Calculated properties

crystal; system; method; remark; E(adsorbed products) − E(separated reactants) [eV]
bare Ru(0001) slab; reaction Ru(EtCp)(NC4H4) → Ru(EtCp)* + NC4H4* (Ru(EtCp)(NC4H4) = (ethylcyclopentadienyl)(pyrrolyl)ruthenium), 1.01 nm² supercell; RPBE//r²SCAN+rVV10; not checked against measurements; -1.09